Computed values

initially clean Al(100) after adsorption of 6.3 O atoms per nm², reaction H2O(g) → O(surface) + H2(g), cell area 1.27 nm² by rev-vdW-DF2//r²SCAN+rVV10 (remark: r2SCAN+rVV10 missed its lab check; a rebuilt layer, which a real surface needn't reach) -> mean energy change of the reaction on going from zero to this coverage -2.29 eV
rearranged form of amorphous Si3N4 with NH2 and NH, after replacing 2.6 NH2 per nm² by Br, reaction NH2(surface) + HBr(g) → Br(surface) + NH3(g), 1.16 nm² cell by r²SCAN+rVV10 (remark: not checked against measurements; its edge-sharing tetrahedra may be unusually reactive; one patch of a glass that a learned potential made) -> mean energy change of the reaction on going from zero to this coverage -0.36 eV, coverage-averaged reaction energy, 1.7 nm⁻² → this coverage -0.18 eV